In₂GaN₃ in P4̄m2, #115, V_In× (site 2 of 3), 48-atom supercell by LDA → net spin magnetisation per cell 2.933 μB, maximum spin magnetic moment on a single atom 0.817 μB
La₂BiTe in R3̄m, #166 by BLYP → density of states N(E) averaged over approximately EF ± 0.4 eV 0.537 states/eV per atom
Pd3Cu3Ga2 in Pmmm, neutral Cu vacancy (next to 4 Cu, 4 Ga and 4 Pd), 32-atom cell, from the pure elements by r²SCAN → defect formation energy 0.68 eV
Co₅PdNi₆ in Cmmm, #65, V_Co× (site 1 of 3), 36-atom supercell by BEEF-vdW → density of states N(E) averaged over approximately EF ± 0.4 eV 1.183 states/eV per atom, degree of spin polarisation around EF -72.60 %, net spin magnetisation per cell 37.4 μB, maximum spin magnetic moment on a single atom 1.846 μB
Bi₂Sb₂STe₅ in Cm, #8, sheet, 1 monolayer by SCAN → CBM depth below vacuum 4.44 eV
HfTiSSe₃ in C2/m, #12 by r2SCAN+D3(BJ) (remark: doubtful: the gap is so narrow that the bands may be crossed or inverted) → calculated min. direct gap 0.231 eV
TiCo₃, (0001) film, film thickness ~8 Å by PBEsol+SOC → net spin moment 0.74 Bohr magnetons per atom
La₂PtCuGe₄ in C2, #5, K_La (next to 4 Cu, 10 Ge and 1 Pt), site fraction 1/8 by r²SCAN → cell length a 4.400 Å, lattice constant b 17.35 Å, c 4.355 Å, average of the 15 shortest interatomic distances from the doping site 3.357 Å, volumetric strain based on volume per atom 0.432 %
(100)-oriented BaCaSb surface in P4/nmm, #129, film 12.3 angstroms in thickness by LDA → density of states N(E) averaged over approximately EF ± 0.2 eV 1.292 states/eV per atom
NbWTe₄ in Cm, #8, sheet, 2-layer-thick film by rev-vdW-DF2 → density of states N(E) averaged over approximately EF ± 0.2 eV 0.592 states/eV per atom
(110)-oriented MoCu surface in P4/mmm, #123, film 7.2 angstroms in thickness by GGA-PBEsol → density of states N(E) averaged over approximately EF ± 0.2 eV 0.861 states/eV per atom
BaMg in P4/mmm, (101) surface, 12.1 Å film by LDA → surface energy per unit area 0.67 J/m2